- an extra O atom in amorphous Ni55W45, mean over cells: r2SCAN on a learned potential's geometries (remark: a learned potential made the glass) mean hop length along the easiest endless path 1.3 Å
- excess oxygen atom in a-Ru50Ti50, mean of the model structures: r2SCAN on a learned potential's geometries (remark: a learned potential made the glass) mean hop length along the easiest endless path 1.3 Å